Calculated properties

Task: estimate the PET-OMat-S (machine-learned potential) result for ordered Nb0.25Ta0.75Si in Pmmm, #47.
Answer: shear modulus (Hill average) 60.78 GPa, Young's modulus (Hill average) 162.5 GPa, Poisson's ratio (Hill average) 0.337, longitudinal speed of sound in a polycrystal 5.050 km/s, transverse speed of sound in a polycrystal 2.505 km/s and elastic Debye temperature 332.0 K

Q: What does PBE+D3 give for In8SSe6Te in R3m, #160 (-3% biaxial strain in the (0001) plane, other dimensions held)?
A: The calculated band gap is 0.7 eV.